First-principles data

DFT-r2SCAN predicts that hexagonal AlGaZn2Ti2 (No. 187) has a density of states at the Fermi energy of 0.35 per eV per atom.
r²SCAN+rVV10 gives tetragonal Bi2Sr5O2 (No. 123) a mean net atomic charge of Sr from Bader analysis of 1.42 e, a mean net atomic charge of Bi from Bader analysis of -2.00 e and a mean net atomic charge of O from Bader analysis of -1.55 e.
DFT-r2SCAN gives orthorhombic TiNiBaS3 (No. 63) a S 3p PDOS per atom integrated over occupied states of 4.9 and a sulfur 3p band centre (filled states only, Fermi level at zero) of -4.40 eV.
DFT-r2SCAN predicts that tetragonal PdV2TiN (No. 123) has an unscreened plasma frequency of 2.45 eV, an rms Fermi velocity ⟨v_F²⟩^(1/2) of 2.71 ×10⁵ m/s, a figure of merit ρ0λ of 25.5 ×10⁻¹⁶ Ω m², a smallest principal plasma frequency of 1.96 eV, a largest intraband plasma frequency of 3.20 eV and a resistivity–mean free path product along the best axis of 16.4 ×10⁻¹⁶ Ω m².
DFT-r2SCAN gives hexagonal Zn3Au2NiSc3 (No. 189) a Sc 3d PDOS per atom integrated over occupied states of 2.0, a scandium 3d band centre (filled states only, Fermi level at zero) of -2.13 eV, a Ni 3d PDOS per atom integrated over occupied states of 9.0, a nickel 3d band centre (filled states only, Fermi level at zero) of -1.87 eV, an Au 5d PDOS per atom integrated over occupied states of 9.6 and a gold 5d band centre (filled states only, Fermi level at zero) of -5.46 eV.
DFT-r2SCAN gives AgAl4 (I4/m) an average volume per atom of 16.4 A^3/atom.
DFT-r2SCAN predicts that monoclinic CdGeP2O8 (No. 12) has an energy above the convex hull of 8 meV per atom, an energy of cohesion of 4.98 eV atom⁻¹ and a mass density of 4.56 g/cm³.
DFT-r2SCAN gives rhombohedral MoV3Zr2 (No. 166) an unscreened Drude ħω_p of 3.73 eV, a lowest unscreened intraband plasma energy over electric-field directions of 3.59 eV, an energy of the lowest plasmon mode of 10.09 eV, a solar absorptance at zero transmittance of 36 %, a VLT (10 nm film) of 12 % and a hyperbolic bandwidth of 0.00 eV.
DFT-r2SCAN predicts that tetragonal Zr3Ba8Sb4O24 (No. 139) has a computed Eg (with SOC) of 4.02 eV.
r²SCAN+rVV10 gives SrCa2N (R-3m) an E_f of -0.59 eV atom⁻¹.
r²SCAN+rVV10 predicts that rhombohedral PuThBr6 (No. 148) has an average volume per atom of 35.5 A^3/atom.
DFT-r2SCAN predicts that triclinic Cu2C3S3 (No. 2) has a density of states at the Fermi energy of 0.14 per eV per atom.
r²SCAN+rVV10 gives C9H17NO2 (P-1) a m*_DOS (electrons) of 4.8 mₑ, an effective conduction band density of states (300 K) of 2.6e+20 cm^-3, an energy of the next conduction band above the lowest one of 0.21 eV, a mh of 13 mₑ, a hole DOS effective mass of 11 mₑ and a valence band effective density of states Nv at room temperature of 8.7e+20 cm^-3.
DFT-r2SCAN gives Mg3Zr2Pt2 (R-3m) a Zr 4d partial density of states at the Fermi level per eV per Zr atom of 0.88 and a Pt 5d partial density of states at the Fermi level per eV per Pt atom of 0.10.
r²SCAN+rVV10 gives monoclinic Tl4LiRb3Br8 (No. 12) an energy above the convex hull of 66 meV per atom, an energy of cohesion of 2.96 eV atom⁻¹, a mass density of 4.97 g/cm³ and a SOC-corrected formation energy of -1.330 eV atom⁻¹.
DFT-r2SCAN predicts that orthorhombic Ni2Ca2Si (No. 43) has an E_f of -0.43 eV atom⁻¹.